Crystal & System & Theory & Remark & Result \\
\hline
Se in place of Ge or Si at the interface of Si on Si0.75Ge0.25(001) & 1.66×10¹⁴ per cm² & r2SCAN & the alloy is an ordered stand-in & dopant energy on the Si lattice site in the second Si atomic layer from the interface, relative to the primary interface site 0.04 eV; relative energy E$_{rel}$ on an interior Si lattice site (main interface site taken as zero) 0.04 eV \\
CrTa gate on a-ZrO$_2$ & - & r2SCAN & a learned potential made the glass; this method failed a lab check: effective work function on HfO₂ & EWF 3.971 eV \\
film of P4$_2$/nmc zinc phosphide (001) on F-43m indium phosphide (100) & - & r²SCAN+rVV10 with HSE06 band edges & - & valence band lineup (Zn$_3$P$_2$ measured from InP) 0.47 eV; conduction band lineup (Zn$_3$P$_2$ measured from InP) 0.26 eV \\
Pm-3m Ti$_3$AlN (111)/P-3m1 hafnium disulfide (0001) & - & r²SCAN+rVV10 & - & shortest film–substrate distance 2.35 Å; dipole potential step across the interface -0.67 eV \\